DFT results

- rhombohedral C1 Pb8 Si7 [R3m, No. 160]: optB88-vdW density of states N(E) averaged over approximately EF ± 0.4 eV 0.205 states/eV per atom